Simulation summary

According to RPBE, a 5-atom In cluster on bare C54-TiSi2(001) (lowest form found, unreacted with the surface) (remark: the same calculation in r2SCAN+rVV10 missed its lab check; the thin slab distorts; the surface is metastable, as it has a lower form) has a binding energy per atom against free atoms (positive if bound) of 2.09 eV.
At the DFT (PBEsol) level, Mo(110)-supported Nb2 cluster (most stable configuration found, no reaction with the surface) (remark: the same calculation in r2SCAN+rVV10 missed its lab check; the program warned about an electronic state) shows a binding energy per atom against free atoms (positive if bound) of 7.15 eV.
According to DFT (PBEsol), a 2-atom niobium nucleus on the clean RuO₂(110) surface (energetically lowest form found, including reactive binding to the surface) (remark: the same calculation in r2SCAN+rVV10 missed its lab check; it reacts with the surface, and a lower structure may well be missing; the program warned about an electronic state; the slab's magnetism may be an artefact) has a binding energy per atom against free atoms (positive if bound) of 10.35 eV.
At the HSE06+D3(BJ)//r2SCAN+rVV10 level, Nb6 cluster on freestanding monolayer MoS₂ with one in 16 top S atoms missing (most stable configuration found, no reaction with the surface) (remark: the same calculation in r2SCAN+rVV10 missed its lab check; rests on an intact structure that is metastable against reacting with the surface) shows a binding energy per atom against free atoms (positive if bound) of 5.17 eV.
At the rev-vdW-DF2 level, Mn_3 cluster on Si(100)-(2×1) with H on both dimer atoms, one apiece (energetically lowest form found, including reactive binding to the surface) (remark: the same calculation in r2SCAN+rVV10 missed its lab check; it reacts with the surface, and a lower structure may well be missing) shows a binding energy per atom against free atoms (positive if bound) of 2.42 eV.
According to rev-vdW-DF2, the Sb_3 cluster on H-terminated 4H-SiC(0001) (one H per top-layer Si atom) (most stable configuration found, no reaction with the surface) (remark: the same calculation in r2SCAN+rVV10 missed its lab check) has a binding energy per atom against free atoms (positive if bound) of 2.02 eV.
According to HSE06+D3(BJ)//r2SCAN+rVV10, Cu 6-mer on clean Ge(100) reconstructed p(2×2) with buckled dimers (most stable configuration found, no reaction with the surface) (remark: the same calculation in r2SCAN+rVV10 missed its lab check; an atom lies within the surface; rests on an intact structure that is metastable against reacting with the surface) has a binding energy per atom against free atoms (positive if bound) of 2.95 eV.
At the HSE06+D3(BJ)//r2SCAN+rVV10 level, a 2-atom zinc nucleus on the clean InP(110) surface (most stable configuration found, no reaction with the surface) (remark: the same calculation in r2SCAN+rVV10 missed its lab check) shows a binding energy per atom against free atoms (positive if bound) of 0.97 eV.
At the HSE06+D3(BJ)//r2SCAN+rVV10 level, W_4 on clean rutile TiO₂(110) (most stable configuration found, no reaction with the surface) (remark: the same calculation in r2SCAN+rVV10 missed its lab check; the program warned about an electronic state; depends on the slab's thickness) shows a binding energy per atom against free atoms (positive if bound) of 5.29 eV.
According to DFT (PBEsol), a 2-atom tin cluster supported on β-Si₃N₄(10-10) bearing 4.5 NH₂ and 4.5 NH per square nanometre (most stable configuration found, no reaction with the surface) (remark: the same calculation in r2SCAN+rVV10 missed its lab check; may include a change of the surface itself; the program warned about an electronic state) has a binding energy per atom against free atoms (positive if bound) of 2.20 eV.
At the rev-vdW-DF2 level, Nb_4 cluster on monolayer WS₂ (most stable configuration found, no reaction with the surface) (remark: the same calculation in r2SCAN+rVV10 missed its lab check; the program warned about an electronic state) shows a binding energy per atom against free atoms (positive if bound) of 4.69 eV.